| Formula | Symmetry | Functional | Remark | Formation energy [eV/atom] |
|---|---|---|---|---|
| Nb2Ti2CN3 | Pm | HSE06 hybrid DFT | doubtful: it includes the strain energy of another functional's geometry | -1.09 |